DFT results

gas-phase reaction GaEt3(NMe3) → GaEt3 + NMe3
functional: r²SCAN-D4//PBE0-D3(BJ)
remark: this method missed its lab check
bond dissociation enthalpy at 298 K: 81.3 kJ/mol

gas-phase reaction Ge(C5Me5)2 → Ge(C5Me5) + C5Me5
functional: PBE0-D3(BJ)
remark: not checked against measurements
bond dissociation enthalpy at 298 K: 237.5 kJ/mol
reaction entropy at 298 K and 1 bar: 221 J/(mol K)

the gas-phase reaction LaEtCl2 → LaCl2 + Et
functional: CCSD(T)//PBE0-D3(BJ)
remark: not checked against measurements
bond dissociation enthalpy at 298 K: 267.8 kJ/mol

gas-phase reaction SbCl3(py) → SbCl3 + pyridine, py: pyridine
functional: CCSD(T)//PBE0-D3(BJ)
remark: not checked against measurements
bond dissociation enthalpy at 298 K: 48.2 kJ/mol

gas-phase reaction Ta(NEt)(OMe)3 → Ta(NEt)(OMe)2 + OMe
functional: PBE0-D3(BJ)
remark: not checked against measurements
bond dissociation enthalpy at 298 K: 450.9 kJ/mol
reaction entropy at 298 K and 1 bar: 182 J/(mol K)

gas-phase reaction SnMe3(OtBu) → SnMe3 + OtBu
functional: ωB97M(2)//PBE0-D3(BJ)
remark: not checked against measurements
bond dissociation enthalpy at 298 K: 356.8 kJ/mol

gas-phase reaction GeMe3(NEt2) → GeMe2(NEt2) + Me
functional: PBE0-D3(BJ)
bond dissociation enthalpy at 298 K: 310.6 kJ/mol
reaction entropy at 298 K and 1 bar: 163 J/(mol K)

gas-phase reaction AlF3(NCMe) → AlF3 + MeCN, NCMe: acetonitrile
functional: ωB97M-V//PBE0-D3(BJ)
remark: this method missed its lab check
bond dissociation enthalpy at 298 K: 128.8 kJ/mol
Gibbs energy of reaction at 298 K and 1 bar: 88 kJ/mol
Gibbs energy of reaction at 500 K and 1 bar: 59 kJ/mol
Gibbs energy of reaction at 700 K and 1 bar: 30 kJ/mol

gas-phase reaction Hf(OMe)4(NCMe) → Hf(OMe)4 + MeCN, NCMe: acetonitrile
functional: PBE0-D3(BJ)
remark: not checked against measurements
bond dissociation enthalpy at 298 K: 25.2 kJ/mol
reaction entropy at 298 K and 1 bar: 123 J/(mol K)

gas-phase reaction Pd(dmae)2 → Pd(dmae) + dmae, dmae: 2-dimethylaminoethoxo
functional: ωB97M-V//PBE0-D3(BJ)
remark: not checked against measurements; unsure, as CCSD(T) disagrees
bond dissociation enthalpy at 298 K: 391.2 kJ/mol
Gibbs energy of reaction at 298 K and 1 bar: 317 kJ/mol
Gibbs energy of reaction at 500 K and 1 bar: 266 kJ/mol
Gibbs energy of reaction at 700 K and 1 bar: 215 kJ/mol

gas-phase reaction CH3I → CH2I + H
functional: ωB97M-V//PBE0-D3(BJ)
bond dissociation enthalpy at 298 K: 422.6 kJ/mol
Gibbs energy of reaction at 298 K and 1 bar: 385 kJ/mol
Gibbs energy of reaction at 500 K and 1 bar: 358 kJ/mol
Gibbs energy of reaction at 700 K and 1 bar: 330 kJ/mol

gas-phase reaction SeCl(NHMe) → SeCl + NHMe
functional: CCSD(T)//PBE0-D3(BJ)
remark: not checked against measurements
bond dissociation enthalpy at 298 K: 246.1 kJ/mol

gas-phase reaction NbF4(NiPr2) → NbF4 + NiPr2
functional: r²SCAN-D4//PBE0-D3(BJ)
remark: not checked against measurements
bond dissociation enthalpy at 298 K: 299.5 kJ/mol

gas-phase reaction GeMe(OMe)3 → Ge(OMe)3 + Me
functional: ωB97M-V//PBE0-D3(BJ)
bond dissociation enthalpy at 298 K: 338.6 kJ/mol
Gibbs energy of reaction at 298 K and 1 bar: 292 kJ/mol
Gibbs energy of reaction at 500 K and 1 bar: 260 kJ/mol
Gibbs energy of reaction at 700 K and 1 bar: 228 kJ/mol

gas-phase reaction AlH2(NMe2) → AlH2 + NMe2
functional: PBE0-D3(BJ)
remark: not checked against measurements
bond dissociation enthalpy at 298 K: 378.1 kJ/mol
reaction entropy at 298 K and 1 bar: 180 J/(mol K)

the gas-phase reaction InBr3(NHMe2) → InBr3 + HNMe2
functional: ωB97M(2)//PBE0-D3(BJ)
remark: this method missed its lab check
bond dissociation enthalpy at 298 K: 141.4 kJ/mol